DFT results

Ti3MoC3(001) (#63) (6.4 Å slab) was studied in BEEF-vdW (remark: doubtful: it includes the strain energy of another functional's geometry), where its surface energy σ equals 1.8 J/m².
The (110) surface of Sr2MgSn (Fm-3m) (8.5 Å film) was studied in DFT-r2SCAN, where its surface energy σ equals 0.6 J/m².
In2GaTe3(100) (#12) (19.2 Å slab) was studied in MACE-MPA-0 (machine-learned potential), where its surface energy σ equals 0.2 J/m².
Within PET-OMAD-S (machine-learned potential), HfNiGe2(100) (#31) (5.8 Å slab) is found to have a surface energy σ of 1.4 J/m².
Within DFT-HSE06, Pt2NiCuAl6(11-20) (#156) (8.3 Å slab) (remark: doubtful: it includes the strain energy of another functional's geometry) is found to have a surface energy σ of 1.5 J/m².
SrNi2In2(001) (#12) (9.6 Å slab) was studied in DFT-PBEsol, where its surface energy σ equals 1.1 J/m².
Within PET-OMat-S (machine-learned potential), Ti3C(100) (#71) (9.1 Å slab) is found to have a surface energy σ of 2.5 J/m².
The (11-20) surface of Sc4Ag2CuAl (R-3m) (9.5 Å film) was studied in DFT-r2SCAN, where its surface energy σ equals 1.3 J/m².
The (10-10) surface of YCuIn (P-62m) (19.3 Å film) was studied in r2SCAN+D3(BJ)-ATM, where its surface energy σ equals 1.6 J/m².
The (010) surface of In4GaP4Sb (Imm2) (8.4 Å film) was studied in DFT-HSE06 (remark: doubtful: it includes the strain energy of another functional's geometry), where its surface energy σ equals 0.6 J/m².
NbRu3(0001) (#194) (6.5 Å slab) was studied in SevenNet-l3i5 (machine-learned potential), where its surface energy σ equals 1.8 J/m².
Within DFT-PBEsol, the (100) surface of TiNb2Mo3 (Cmm2) (9.5 Å film) is found to have a surface energy σ of 3.0 J/m².
RbKNaSb(110) (#216) (11.5 Å slab) was studied in DFT-PBEsol, where its surface energy σ equals 0.3 J/m².
Within DFT-PBEsol, Mg4YAg(001) (#51) (7.6 Å slab) is found to have a surface energy σ of 1.0 J/m².
Ag2TeS2Se(010) (#36) (4.2 Å slab) was studied in optB88-vdW (remark: doubtful: it includes the strain energy of another functional's geometry), where its surface energy σ equals 0.3 J/m².
Bi2S2Se(100) (#71) (12.2 Å slab) was studied in DFT-r2SCAN (remark: doubtful: the cells may differ in a second way, such as a distortion that only some of them made, so their differences needn't come from the stated change), where its surface energy σ equals 0.3 J/m².
Within DFT-PBEsol, ordered ZnSe0.5Te0.5(010) (#8) (6.2 Å slab) is found to have a surface energy σ of 0.4 J/m².
Within DFT-PBEsol, Y2CoZn(110) (#225) (4.8 Å slab) is found to have a surface energy σ of 1.0 J/m².
CoNi3(10-10) (#166) (5.6 Å slab) was studied in DFT-r2SCAN, where its surface energy σ equals 2.5 J/m².
cristobalite-type germanium dioxide(101) (#92) (12.3 Å slab) was studied in DFT-r2SCAN, where its surface energy σ equals 0.8 J/m².
Within r2SCAN+D3(BJ), the (100) surface of Au3InSb2 (I4/mmm) (7.9 Å film) is found to have a surface energy σ of 0.9 J/m².
V5Cr3(110) (#123) (8.2 Å slab) was studied in DFT-HSE06 (remark: doubtful: it includes the strain energy of another functional's geometry), where its surface energy σ equals 2.9 J/m².
LaPdGe2(001) (#63) (4.4 Å slab) was studied in PET-MAD-S 1.6 (machine-learned potential), where its surface energy σ equals 1.0 J/m².
Within DFT-r2SCAN, Sc2SbSe(001) (#62) (13.4 Å slab) is found to have a surface energy σ of 1.3 J/m².
Within DFT-PBEsol, Ti2Pt3Cu3(10-10) (#155) (8.1 Å slab) is found to have a surface energy σ of 2.1 J/m².
PdCu5Zn6(010) (#65) (11.4 Å slab) was studied in SG4 (remark: doubtful: it includes the strain energy of another functional's geometry), where its surface energy σ equals 1.6 J/m².
Within PET-OMat-S (machine-learned potential), CaYRh2(110) (#123) (7.1 Å slab) is found to have a surface energy σ of 1.1 J/m².
FeB-type hafnium monosilicide(001) (5.2 Å slab) was studied in rev-vdW-DF2 (remark: doubtful: it includes the strain energy of another functional's geometry), where its surface energy σ equals 2.6 J/m².
The (111) surface of Cs2BiF6 (Fm-3m) (10.7 Å film) was studied in DFT-r2SCAN, where its surface energy σ equals 0.1 J/m².
Fe3Al2B2(100) (#65) (7.2 Å slab) was studied in SevenNet-0 (machine-learned potential), where its surface energy σ equals 2.6 J/m².
Within MACE-MPA-0 (machine-learned potential), Ta8Pd(100) (#139) (9.6 Å slab) is found to have a surface energy σ of 2.8 J/m².
Ge2Si2C(010) (#8) (7.2 Å slab) was studied in DFT-r2SCAN, where its surface energy σ equals 1.4 J/m².